Computed values

We ran r2SCAN on tetragonal YNi₄Ga₈ (I4/mmm) and found that its average volume per atom is 14 A^3/atom.
When triclinic C₁₀H₂₈N₃₂O₈ (P1̄) is calculated with r2SCAN+rVV10, the first-neighbor distance r(H–O) is 0.98 Å, the first-neighbor distance r(H–N) is 1.01 Å, the first-neighbor distance r(O–N) is 1.24 Å, the smallest nitrogen–nitrogen separation d_min is 1.29 Å and the first-neighbor distance r(C–N) is 1.30 Å.
We ran r2SCAN on ScMg4Cu5 (P4/mmm) and found that its average Bader volume of Sc is 11.3 Å³, its average Bader volume of Mg is 5.9 Å³ and its average Bader volume of Cu is 24.2 Å³.
We ran r2SCAN+rVV10 on orthorhombic Sr₂ZnBiAs (Cmc2₁) and found that its formation energy per atom is -1.0 eV atom⁻¹.
When monoclinic Tb₃AcS₆ (P2₁/m) is calculated with r2SCAN+rVV10 (remark: 4f levels left out), the energy above the hull (EAH) is 0.0 meV atom⁻¹, the D_calc is 6.05 g cm⁻³ and the SOC-corrected formation energy is -2.472 eV atom⁻¹.
We ran r2SCAN on orthorhombic Ca₃ZnAl₄O₁₀ (Pca2₁) and found that its bandgap pressure coefficient α_P is 21.3 meV/GPa, its theoretical band gap volume deformation potential is -2.23 eV, its theoretical derivative of the smallest direct gap with respect to ln V is -2.23 eV and its bulk modulus −V(∂P/∂V) is 104 GPa.
We ran r2SCAN shifted to the HSE06 gap + spin-orbit coupling on orthorhombic Cs₂Pb₂BrCl₅ (Amm2) and found that its theoretical onset–gap separation (E_onset − E_gap) is 0.12 eV, its energy at which direct absorption first reaches 10 per micrometre is 3.14 eV, its direct-transition absorption coefficient α(589 nm) is 1.1 per μm and its ideal solar cell efficiency η (thickness L = 0.5 μm, direct absorption) is 22.6 %.
When rhombohedral Ta₃Mo₄ (R3̄m) is calculated with r2SCAN, the partial DOS of Ta 5d states at E_F per eV and Ta atom is 0.32 and the partial DOS of Mo 4d states at E_F per eV and Mo atom is 0.35.